DFT results

r2SCAN+rVV10 predicts that Cs2Ag2BaCl6 [C2/m] has a Cs 5p PDOS per atom integrated over occupied states of 6.0, a barycentre of the filled part of the Cs 5p band referenced to the valence band edge Ev of -6.97 eV, an Ag 4d PDOS per atom integrated over occupied states of 9.9, a barycentre of the filled part of the Ag 4d band referenced to the valence band edge Ev of -1.92 eV, a Ba 5p PDOS per atom integrated over occupied states of 6.0 and a barycentre of the filled part of the Ba 5p band referenced to the valence band edge Ev of -11.29 eV. r2SCAN meta-GGA predicts that trigonal AmAlTeO6 [P-31c, #163] has an Al 3p PDOS per atom integrated over occupied states of 0.6, a barycentre of the filled part of the Al 3p band referenced to the valence band edge Ev of -5.52 eV, an Am 6d PDOS per atom integrated over occupied states of 1.0, a barycentre of the filled part of the Am 6d band referenced to the valence band edge Ev of -4.81 eV, an Am 5f PDOS per atom integrated over occupied states of 6.2 and a barycentre of the filled part of the Am 5f band referenced to the valence band edge Ev of -0.65 eV. r2SCAN+rVV10 predicts that triclinic C13H17NO2Se [P-1, #2] has a N 2p PDOS per atom integrated over occupied states of 3.4, a barycentre of the filled part of the N 2p band referenced to the valence band edge Ev of -6.33 eV, a Se 4p PDOS per atom integrated over occupied states of 4.4 and a barycentre of the filled part of the Se 4p band referenced to the valence band edge Ev of -1.09 eV. r2SCAN+rVV10 predicts that monoclinic C4H12N2O8SeU [C2/m, #12] has a Se 4p PDOS per atom integrated over occupied states of 2.1 and a barycentre of the filled part of the Se 4p band referenced to the valence band edge Ev of -4.67 eV.